bare Ru(0001) versus β-Si3N4(0001) with 6.0 OH and 6.0 NH per nm², initial uptake of bis(ethylcyclopentadienyl)ruthenium after the inhibitor (dimethylamino)trimethylsilane (100 Pa; a layer with a one-molecule gap in each cell wherever it stays), precursor at 10 Pa by transition-state theory on optB88-vdW//r2SCAN+rVV10 (no better than guessing on published processes) (remark: r2SCAN+rVV10 missed its lab check on sticking probabilities; first steps on ideal surfaces, not a film's selectivity; the slab has a lower form; this approach missed its lab check on selectivity; uptake on Ru(0001) may be too high; uptake on hydroxylated Si3N4 is rough) -> log₁₀ of the uptake selectivity ratio, Ru(0001) over hydroxylated Si3N4, at 250 °C 11.9, log₁₀ of the uptake selectivity ratio, Ru(0001) over hydroxylated Si3N4, at 350 °C 9.8